First-principles data

Compound	Space group	System	Method	Remark	Result	measured
Ba2NbO6Ti	P4/mmm	neutral oxygen self-interstitial, calculated in a cell of 30 atoms	r2SCAN	-	largest shift of a host atom 2.147 Å	-
Al2NiRu2Ti	P4mm	substitutional molybdenum impurity at the titanium site, 1/4 substitution	r2SCAN	-	density of states within about 0.4 eV of the Fermi level 0.514 states/eV per atom	-
AuMg4Pd5	P4/mmm	(1 1 0) facet, 6.8 Å thin film	HSE06	-	work function 4.27 eV	-
Cs2CuNbS4	Fddd	-	PET-OMat-S (machine-learned potential)	-	shear modulus (Hill average) 7.12 GPa; Young's modulus (Hill average) 18.65 GPa; highest zone-centre vibration of the computed cell 431.8 cm⁻¹; Poisson's ratio (Hill average) 0.309; longitudinal speed of sound in a polycrystal 2.700 km/s; transverse speed of sound in a polycrystal 1.419 km/s	-
CaLa4Te5	I4/m	substitutional iodine impurity at the tellurium site (next to 1 Ca and 5 La), 1/15 substitution	PET-OMAD-S (machine-learned potential)	-	substitution energy 0.59 eV	-
Ge11Si5	Cm	neutral germanium monovacancy (site 8 of 11), calculated in a cell of 48 atoms	r2SCAN	doubtful: a label or description may not fit the structure that was computed	mean outward shift of the defect site's first shell of neighbours -0.608 Å; largest shift of a host atom 2.253 Å	-
titanium(IV) selenide	Fd-3m	(0 0 1) facet, 12.6 Å thin film	optB88-vdW	-	work function 5.74 eV	-
Sr4P2ClBr	P2/m	-	LDA	doubtful	mean electron effective mass 0.39 electron masses	-
rhombohedral barium bismuth oxide	R-3	(11-20) facet, 9.3 Å thin film	HSE06	-	calculated smallest direct gap 2.132 eV	-
Cu3Au-type Pt3V	-	-	PBEsol	-	density of states within about 0.4 eV of the Fermi level 1.026 states/eV per atom; spin polarisation near the Fermi level 65.02 %; largest spin moment on one atom 1.415 μB	Pt3V (phase not stated): ordered moment 1 μB (for V, 1.7 K, atomically ordered)
BiO6Sr3	R-3	-	MACE-MPA-0 (machine-learned potential)	-	elastic constant C44 30.09 GPa; Poisson's ratio (Hill average) 0.283	-
Se4SnV	C2/m	-	r²SCAN+D3(BJ)	-	mean spacing of the layers 6.014 Å	-
Nb2MnSi2	P4/mbm	-	BEEF-vdW	not the ground state; doubtful: it includes the strain energy of another functional's geometry	formation energy -0.56 eV per atom	-
AgInLaSr	-	(110) slab, ~8 Å thick, outermost In replaced by Zn	PBEsol	-	work function 2.87 eV	-
Ca2IKO6	R3	-	DD-r²SCANH	-	calculated widest gap near the Fermi level 6.331 eV; calculated gap between filled and empty levels 6.331 eV	-
chalcopyrite cadmium germanium diarsenide	-	substitutional niobium impurity at the cadmium site, 1/10 substitution	r²SCAN+D3(BJ)	-	substitution energy 1.57 eV	-
GaNi2Y	P63/mmc	-	HSE06	-	density of states within about 0.2 eV of the Fermi level 0.421 states/eV per atom	-
TaV5W6	Immm	-	PBEsol	-	lowest optical phonon at the zone centre (negative if imaginary) 119.5 cm⁻¹	-
tetragonal AsCu3S4	-	-	vdW-DF3-opt1	-	density of states within about 0.4 eV of the Fermi level 0.321 states/eV per atom	-
Cu8In	Immm	-	r2SCAN	-	density of states within about 0.4 eV of the Fermi level 0.290 states/eV per atom	-
Ca2GePt2	Fdd2	-	r2SCAN	-	density of states within about 0.2 eV of the Fermi level 0.365 states/eV per atom	-
BiKSSe	R3m	neutral antisite sulfur on the selenium sublattice, calculated in a cell of 28 atoms	HSE06	-	calculated widest gap near the Fermi level 1.917 eV; calculated gap between filled and empty levels 1.917 eV	-
TiTaAl	-	(10-10) film, about 8 Å thick, with Cd for the outermost Al	PBEsol	-	work function 3.85 eV	-
SSb2Te2	-	neutral sulfur monovacancy (6-fold site) in a sheet, calculated in a cell of 40 atoms	HSE06	doubtful: the cells may differ in a second way, such as a distortion that only some of them made, so their differences needn't come from the stated change	largest shift of a host atom 1.031 Å	-